* adsorbate-free Si(001)-(2x1), band of the Si-Cl stretch of Cl bonded to Si (one mode per cell) at the reacting site after the step SiH3Cl(g) → SiH2Cl* + H* (at the two atoms of one dimer (bare Si and bare Si)), cell area 2.4 nm²: r2SCAN+rVV10 (remark: the product may have lower forms) mean length of the bonds involved in the stretch 2.071 Å, bond-projected interatomic force constant in Cartesian coordinates 13.6 eV/Å², relative contribution of the named vibration to the band 75 %
* amorphous SiO2 with 4.1 OH/nm², band of the antisymmetric Si-O stretch of O bonded to two Si (mixed with the rock of CH3 bonded to N; one mode per cell) at the reacting site after the step O-H* + SiMe3(NMe2) → O-SiMe2(NMe2)* + CH4, cell area 1.5 nm²: DFT (PBEsol) (remark: one small patch, and a learned potential made the glass; the product may have lower forms) mean length of the bonds involved in the stretch 1.630 Å